gaseous C6F6 (name: hexafluorobenzene) was studied in r2SCAN-D4//ωB97X-D3(BJ) (remark: this method's mean absolute error is over its lab check's limit), where its vertical ionisation energy (VIE) equals 9.72 eV and its EA_adiab equals 0.64 eV.